* AgCu2Sb in F-43m, at 2 GPa: SCAN average volume per atom 16.1 A^3/atom
* In4SeS3 in P1, -1.5% biaxial strain in the (001) plane: r²SCAN+D3(BJ) average volume per atom 24.0 A^3/atom
* SnSi2Ge3 in Cc: PBE+SOC electron effective mass m* 0.24 m₀
* HfTiSi$_2$ in P2$_1$/m, monoclinic, -2.4% uniaxial strain along [100], other dimensions held: DFT-PBE ⟨d$_{NN}$⟩ 2.514 Å, shortest Ti–X distance (X in the first shell) 2.591 Å, longest Ti–neighbour distance in the first coordination sphere 2.807 Å